Simulation summary

Ti2AlAs (Imm2) by DFT (PBE) → cell volume per atom 16.8 Å³ per atom
Ni2InSb (Pmn21), (010) surface, 6.1 Å film by DFT (PBEsol) → mean nearest-neighbor separation 2.465 Å, slab thickness between the outermost nuclei 5.306 Å, shortest interatomic contact 2.421 Å
Cs$_{2}$SnI$_{6}$ double perovskite, (111) facet, slab thickness = 13.9 Å by PBE0@PBE → conduction band minimum below the vacuum level 4.87 eV
Al2 As1 Bi1 (P3m1), (11$\bar{2}$0) facet, slab thickness = 6.4 Å by hybrid DFT (HSE06) → ionization potential 5.02 eV
rocksalt ZnO (Fm$\bar{3}$m) by hybrid DFT (HSE06) → computed direct band gap 3.484 eV [experiment: ZnO (wurtzite, P63mc): band gap 3.37 eV]
S1 Se5 Sn3 (P31m), neutral Sn vacancy defect (Vac$_{Sn}$), 27-atom supercell, referenced to the pure elements by r2SCAN+D3(BJ) (remark: doubtful: the cell, or its vacuum, may be too small for this result) → ΔE$_{f}$ 3.41 eV
orthorhombic CrB, O on the B site (O$_{B}$), sublattice concentration 1/12 by DFT (PBE) → mean density of states in a window of roughly ±0.4 eV centred on E$_{F}$ 0.672 states/eV per atom
Hf2 Se6 Zr1 (P$\bar{3}$m1), I on the Se site (I$_{Se}$) (site 2 of 3), sublattice concentration 1/24 by DFT (PBE) (remark: doubtful) → net μ$_{spin}$ per cell 0.050 Bohr magnetons, maximum local spin moment 0.015 Bohr magnetons
Ge2SiC (P-4m2), neutral Si-on-C antisite, 32-atom cell, from the pure elements by DFT (PBEsol) → ΔE$_{f}$ -1.74 eV
Co1 H3 Zr1 (Cmcm), (100) facet, slab thickness = 7.1 Å by DFT (PBE) → work function φ 3.72 eV
Si2CGe (P3m1), B substituting for C (site 2 of 2), 25% B by DFT (LDA) → mean density of states in a window of roughly ±0.4 eV centred on E$_{F}$ 0.155 states/eV per atom
diamond cubic Si, (110) facet, H-passivated thin film, t = 3.8 Å by DFT (PBEsol) → E$_{surf}$ with the bulk solid and H$_{2}$ molecules as reference states 0.171 J/m²